* H_i near the Al2O3/GaN(0001) interface, depth 3.7 Å in amorphous Al2O3 from interface 1 (Ga-polar (0001) GaN/a-Al2O3), q = +1: bonded to 1 O, q = -1: bonded to 1 Al: HISS (remark: one site in one model; one charge is only metastable; its depth differs with its charge; the same calculation in HSE06 missed its lab check) transition level above valence band of GaN (+1/0) 5.12 eV
* N vacancy near the interface of SiO2 deposited on the polar faces of GaN, 1.3 Å into GaN from interface 1, Ga-face GaN (0001) / SiO2, 4-fold Ga coordination: TASK (remark: one site in one model; one charge is only metastable; the defect moves or rebonds away from this site; includes a wider rearrangement of the stack; the same calculation in HSE06 missed its lab check) transition level above valence band of GaN (-1/-2) 3.72 eV, transition level above valence band of GaN (-1/-3) 3.73 eV